AM05 run on KMnF3 (I4/mcm), Fe substituting for Mn, 1 in 8 finished: total magnetic moment per cell = 1 μB, maximum site-projected spin moment = 4.479 μB
r²SCAN run on Sc3AuAl2 (P4/mmm), (110) surface, 7.2 Å film finished: workfunction = 3.97 eV